## triclinic Mn3O8V2 in P-1
r2SCAN meta-GGA results
formation energy: -2.34 eV per atom

## Cu2CdGeSe2Te2 in C2
optB86b-vdW results
remark: doubtful: it includes the strain energy of another functional's geometry
formation energy: -0.20 eV per atom